First-principles data

DFT (r2SCAN) predicts that intermetallic Zr3Zn in Pmma, orthorhombic has a g(E_F) of 0.73 per eV per atom.

DFT (r2SCAN) predicts that intermetallic YHfNi in P4/nmm, tetragonal has a shear modulus of 36.0 GPa, an elastic modulus of 95.5 GPa, a Poisson's ratio ν of 0.32, a ρ of 8.40 g cm⁻³, a bulk modulus B of 91.0 GPa and a universal elastic anisotropy index of 0.13.

DFT (r2SCAN) predicts that intermetallic Sc4NbCo5 in P4/mmm, tetragonal has an elastic constant C11 of 212 GPa, an elastic constant C12 of 69.9 GPa, an elastic constant C13 of 64.5 GPa, an elastic constant C33 of 203 GPa, an elastic constant C44 of 65.0 GPa and an elastic constant C66 of 64.4 GPa.

DFT (r2SCAN) predicts that titanium tantalum carbide (TiTaC) in C2/m, monoclinic has an elastic constant C44 of 190 GPa, an elastic constant C55 of 148 GPa, an elastic constant C66 of 138 GPa, an elastic constant C15 of 40.2 GPa, an elastic constant C25 of 18.6 GPa and an elastic constant C35 of -53.4 GPa.

r2SCAN+U shifted to the HSE06 gap predicts that FePO4 in C2221, orthorhombic has a refractive index for 589 nm light polarised parallel to the a-axis of 1.68, a RI at 589 nm (along b) of 1.68 and a refractive index n_c at 589 nm of 1.69. In the lab, FePO4 (heterosite, Pnma) shows a refractive index of 1.91 (at 589 nm, greatest principal value, natural mineral, may contain Mn).

r2SCAN+U predicts that CuTaO3F in P-1 has an average volume per atom of 12.5 Å3/atom.

DFT (r2SCAN) predicts that intermetallic Fe6IrPt in P4/mmm, tetragonal has an elastic constant C11 of 269 GPa, an elastic constant C12 of 167 GPa, an elastic constant C13 of 186 GPa, an elastic constant C33 of 251 GPa, an elastic constant C44 of 126 GPa and an elastic constant C66 of 124 GPa.

r2SCAN+rVV10 predicts that strontium lead bromide (SrPb5Br12) in C2/m, monoclinic has an effective mass of electrons in the layer plane of 0.38 m_0, an electron DOS mass m_de of 1.1 m_0, an effective density of states in the conduction band at 300 K of 2.7e+19 cm^-3, an energy difference between the first and second conduction bands of 0.62 eV, an effective mass of a hole (m*_h) of 2.4 m_0 and a m_h* (∥ layers) of 1.8 m_0.

hybrid DFT (HSE06) gives BaSrBr2F2 in P4mm, tetragonal a calculated band gap E_g of 6.09 eV.

r2SCAN+U predicts that Ba3Zr2VO9 in C2/m has an average QTAIM charge of Ba of 1.57 e, an average QTAIM charge of Zr of 2.62 e, an average QTAIM charge of V of 2.23 e and an average QTAIM charge of O of -1.35 e.

DFT (r2SCAN) gives intermetallic Sc4RhPd5 in C2/m, monoclinic a scandium 3d density of states at the Fermi energy per eV per scandium atom of 0.56, a rhodium 4d density of states at the Fermi energy per eV per rhodium atom of 0.31 and a palladium 4d density of states at the Fermi energy per eV per palladium atom of 0.13.

DFT (r2SCAN) predicts that intermetallic La2PdPt4Zn3 in P-4m2, tetragonal has a worst-axis resistivity scaling figure of merit ρ_0 × λ of 24.4 ×10⁻¹⁶ Ω m².

DFT (r2SCAN) gives hafnium tantalum carbide (HfTa2C2) in Immm, orthorhombic a formation enthalpy of -0.77 eV/atom.

DFT (r2SCAN) gives intermetallic WRu3 in Pmmn, orthorhombic a wavelength of the dip in reflectivity of 580 nm and a dip reflectivity R_dip of 61 %.

DFT (r2SCAN) predicts that intermetallic Y2NiIrIn4 in Amm2, orthorhombic has a perceptual lightness L* of 77, a redness (a*) of 1, a CIELAB b* of 2 and a chroma in the CIE L*a*b* colour space of 2.

DFT (r2SCAN) gives intermetallic Y2MgAl3 in P63/mmc, hexagonal a g(E_F) of 0.69 per eV per atom.

DFT (r2SCAN) gives potassium chromium neptunium sulfide (K2Cr2NpS6) in C2/m, monoclinic a μ_0M_s of 0.40 T.

DFT (r2SCAN) predicts that Ta5Nb2Pt in C2/m has a real dielectric function ε_1(633 nm) of -9.0 and an imaginary part of the dielectric function at 633 nm of 25.

DFT (r2SCAN) predicts that intermetallic V4NiRu5 in P4/mmm, tetragonal has a magnetic moment of 0.07 μB per atom.

DFT (r2SCAN) gives rhodium platinum germanide (Rh3PtGe4) in Pm, monoclinic an average volume of rhodium atoms by Bader partitioning of 16.5 Å3, an average volume of platinum atoms by Bader partitioning of 19.2 Å3 and an average volume of germanium atoms by Bader partitioning of 13.6 Å3.

r2SCAN+rVV10 gives C15H23NO in C2, monoclinic an elastic constant C46 of -0.1 GPa.

r2SCAN+rVV10 predicts that KLiICl in P3m1 has an average volume per atom of 32.7 Å3/atom.

DFT (r2SCAN) gives RbSi3BO8 in C2, monoclinic an average volume of rubidium atoms by Bader partitioning of 25.6 Å3, an average volume of silicon atoms by Bader partitioning of 2.7 Å3, an average volume of boron atoms by Bader partitioning of 1.1 Å3 and an average volume of oxygen atoms by Bader partitioning of 16.5 Å3.

DFT (r2SCAN) gives intermetallic SrIrGa3Al in Pmma, orthorhombic a calculated band gap with SOC of 0.00 eV.

DFT (r2SCAN) predicts that Sr2AlSi in P21/m has an average QTAIM charge of Sr of 1.30 e, an average QTAIM charge of Al of -0.29 e and an average QTAIM charge of Si of -2.32 e.

DFT (r2SCAN) predicts that intermetallic Sr2Pt3Al5 in Ibam, orthorhombic has a Pt 5d PDOS per atom integrated over occupied states of 9.1, a band center ε_5d − E_F of occupied Pt states of -3.78 eV, an Al 3p PDOS per atom integrated over occupied states of 2.3 and a band center ε_3p − E_F of occupied Al states of -3.04 eV.

r2SCAN+rVV10 predicts that EuYb2SbBr3 in P4/mmm has a percentage of solar radiation absorbed by an opaque slab of 80 %, a light transmittance τ_v of a 10 nm layer of 70 %, a width of the photon-energy range with hyperbolic dispersion of 0.00 eV and an average interband contribution to Im(ε) in the 800–2500 nm range of 4.5.

DFT (r2SCAN) predicts that titanium molybdenum antimonide (Ti8MoSb2) in Immm, orthorhombic has a V_zz at the Mo nucleus of -16.1 ×10²¹ V/m², an asymmetry parameter η of the Mo EFG tensor of 0.07, a size of the Mo NMR quadrupolar coupling C_Q of 8.56 MHz, a highest pure quadrupole resonance frequency of molybdenum of 2.56 MHz, a V_zz at the Sb nucleus of 4.19 ×10²¹ V/m² and an asymmetry parameter η of the Sb EFG tensor of 0.70.

DFT (r2SCAN) gives scandium protactinium sulfide (ScPaS3) in Cmcm, orthorhombic an energy separation to the next valence band of the same spin of 0.15 eV.

DFT (r2SCAN) predicts that intermetallic Hf2RhCu in P4/mmm, tetragonal has a Hf 5d PDOS per atom integrated over occupied states of 3.0, a band center ε_5d − E_F of occupied Hf states of -2.69 eV, a Rh 4d PDOS per atom integrated over occupied states of 8.3, a band center ε_4d − E_F of occupied Rh states of -3.35 eV, a Cu 3d PDOS per atom integrated over occupied states of 9.6 and a band center ε_3d − E_F of occupied Cu states of -3.53 eV.

hybrid DFT (HSE06) gives NaTmP2O7 in C2, monoclinic (remark: 4f levels left out) a calculated E_g^dir of 7.62 eV.

DFT (r2SCAN) predicts that intermetallic V5Fe6Ni in Immm, orthorhombic has a B_0 of 137 GPa.